Computed values

PdSn2 [Cmce, No. 64] / r2SCAN / net spin moment: 0.00 μB per atom
Ti3Pt4Ge4 [P-43m, No. 215] / r2SCAN (remark: the magnetic order is undecided) / net spin moment: 0.05 μB per atom
Na4WO5 [P4/n] / PBE / net spin moment: 0.00 μB per atom
Ba2LaCu2AuO7 [Pmmm, No. 47] / r2SCAN / net spin moment: 0.00 μB per atom